DFT results

Crystal & Space group & Case & Functional & Remark & Result \\
\hline
Ti5MoCo4 & P4/mmm & +1.5% biaxial strain in the (110) plane, other dimensions held & LDA & - & density of states within about 0.2 eV of the Fermi level 1.083 states/eV per atom \\
selenium monosulfide & P1 & biaxially strained by -1.5% in the (010) plane & HSE06+BSE & - & binding energy of the lowest direct exciton 0.397 eV \\
Rb$_{2}$CaMgSb$_{2}$ & P-4m2 & - & r2SCAN & - & electron effective mass 0.19 electron masses \\
AlLuO$_{3}$ & P-6m2 & - & PBEsol & - & volume 14.0 Å³ per atom \\
Li$_{2}$HgBr$_{4}$ & I-42m & - & r2SCAN & - & lattice constant a 5.922 Å; lattice constant c 11.68 Å; density 4.330 g/cm³; mean distance to the nearest neighbour 2.549 Å; shortest distance from Li to its first shell of neighbours 2.532 Å; longest distance from Li to its first shell of neighbours 2.532 Å \\
Fr2Mn2BrCl5 & Amm2 & - & r²SCAN+rVV10 & not the ground state; doubtful & hole mass (harmonic mean over directions) 1.621 m_e \\
GaIn$_{4}$P$_{2}$As$_{3}$ & Imm2 & - & PBEsol & - & lowest optical phonon at the zone centre (negative if imaginary) 43.14 cm⁻¹ \\
Pt$_{2}$B & P6$_{3}$/mmc & +2.25% (0001) biaxial strain, out-of-plane dimension fixed & PBEsol & without LO-TO splitting & highest zone-center phonon 483 cm⁻¹ \\